Simulation summary

Calculations on Sc6O5 [C2/m] with OFR2 yield a density of states N(E) averaged over approximately EF ± 0.4 eV of 0.492 states/eV per atom.
With r2SCAN, we obtain for a (001)-cut slab of Fe2PdNi6 (about 7 Å thick (on the ordered crystal's own axes), with Mn for the outermost Ni) a density of states N(E) averaged over approximately EF ± 0.2 eV of 0.596 states/eV per atom, a degree of spin polarisation around EF of -48.23 % and a largest single-site spin moment (m_max) of 4.086 Bohr magnetons.